## Sr2NiPdN in P4/mmm
r2SCAN meta-GGA results
average volume per atom: 20.2 A^3/atom

## RbNiUS4 in P21/m, #11
r2SCAN meta-GGA results
bare plasma frequency ω_pl: 0.46 eV
rms electron group velocity at E_F: 0.98 ×10⁵ m/s
interconnect figure of merit ρλ: 264 ×10⁻¹⁶ Ω m²
minimum unscreened plasma frequency: 0.03 eV
highest plasma frequency ω_p in any direction: 0.59 eV
ρ_0λ along the best axis: 138 ×10⁻¹⁶ Ω m²

## wadeite-type Rb2SnSi3O9
r²SCAN shifted to the HSE06 gap results
ordinary index n_o at 589 nm (E ⊥ c): 1.62
index of refraction along c at a wavelength of 589 nm: 1.63

## FeSb2F12 in P-1
r²SCAN+U+rVV10 results
magnetic moment: 0.00 μB/atom

## C12H20Ge2O2 in P21/c, #14
r²SCAN+rVV10 shifted to the HSE06 gap results
static index of refraction (electronic only): 1.68
high-frequency dielectric constant: 2.83
refractive index n (λ = 589 nm): 1.73
static electronic birefringence: 0.227
birefringence (λ = 589 nm): 0.283
direct absorption edge (α = 1 μm⁻¹): 3.71 eV

## Mg2PtZn6 in C2/m, #12
r2SCAN meta-GGA results
bare plasma frequency ω_pl: 5.53 eV
rms electron group velocity at E_F: 8.37 ×10⁵ m/s
interconnect figure of merit ρλ: 14.3 ×10⁻¹⁶ Ω m²
minimum unscreened plasma frequency: 4.64 eV
highest plasma frequency ω_p in any direction: 5.98 eV
ρ_0λ along the best axis: 12.2 ×10⁻¹⁶ Ω m²

## Au7GaBi2 in P-4m2, #115
r2SCAN meta-GGA results
distance between nearest gold atoms: 2.75 Å
Au–Ga nearest-neighbor distance: 2.75 Å
Au–Bi nearest-neighbor distance: 3.07 Å

## Y5Sc3Se8 in R-3m, #166
r2SCAN meta-GGA results
elastic stiffness C11: 133 GPa
elastic stiffness C12: 48.1 GPa
elastic stiffness C13: 72.5 GPa
elastic stiffness C33: 111 GPa
elastic stiffness C44: 66.4 GPa
elastic stiffness C14: -33.2 GPa

## TaIrSi in Pnma, #62
r2SCAN meta-GGA results
Im ε_inter at ħω = 0.5 eV: 30
Im ε_inter at ħω = 0.75 eV: 22
Im ε_inter at ħω = 1 eV: 23
Im ε_inter at ħω = 1.25 eV: 25
Im ε_inter at ħω = 1.5 eV: 24
Im ε_inter at ħω = 2 eV: 26

## NbMnCoAl in F-43m, #216
HSE06 hybrid DFT results
calculated E_g^dir: 1.18 eV
calculated electronic band gap E_g with SOC included: 1.15 eV

## YGaSn2 in I4/mmm, #139
r2SCAN meta-GGA results
elastic stiffness C11: 97.0 GPa
elastic stiffness C12: 59.1 GPa
elastic stiffness C13: 39.3 GPa
elastic stiffness C33: 121 GPa
elastic stiffness C44: 42.2 GPa
elastic stiffness C66: 49.2 GPa

## Fr6PoO6 in R-3
r²SCAN+SOC results
valence-band spin splitting: 0.00 meV
valence-band spin-splitting coefficient α: 0.00 eV Å
spin splitting of the conduction band: 0.00 meV
linear spin-splitting coefficient of the conduction band: 0.00 eV Å